Calculated properties

Within DFT-r2SCAN, a copper interstitial defect (Cu_{i}) in periclase (MgO) (charge +2, 1 unpaired electron) is found to have a distance from Cu to Mg (the 3rd to 4th nearest Mg) of 2.36 Å and a stretching force constant between Cu and Mg (the 3rd to 4th nearest Mg) of 6.2 eV/Å².